Simulation summary

Q: What does DFT-r2SCAN give for the (310) surface of Al<sub>12</sub>In<sub>4</sub>Mg<sub>13</sub> [I-43m, #217]?
A: The electron work function is 3.89 eV.

Q: What does DFT-r2SCAN give for Ti<sub>19</sub>GeS<sub>36</sub> [P-3m1, #164]?
A: The E<sub>form</sub> is -1.49 eV per atom.